Calculated properties

* amorphous SiO2 with 4.1 OH per nm², band of the symmetric C-H stretch of CH3 bonded to C (3 modes per cell) at the reacting site before the step O-H* + O-Hf(NEtMe)3* → (O)2Hf(NEtMe)2* + HNEtMe (earlier: Hf(NEtMe)4 binds at O-H and loses NEtMe as HNEtMe), 1.5 nm² cell: GGA-PBEsol (remark: not checked against measurements; one small patch, and a learned potential made the glass; rough, from few k-points) IR band intensity per simulation cell (sum over both field directions parallel to the surface) 150 km/mol
* (2×1) reconstruction of clean Si(001), band of the antisymmetric deformation of SiH3 bonded to Ge (2 modes per cell) at the reacting site after the step SiH4(g) → SiH3* + H* (at neighbouring atoms of two dimers in one row (bare Ge and bare Ge)), A_cell = 2.4 nm²: r2SCAN+rVV10 (remark: not checked against measurements; this method's intensities are noisy on Si and Ge, and weak ones by twofold or more; the product may have lower forms) IIR per cell (E ⊥ surface) 1.0 km/mol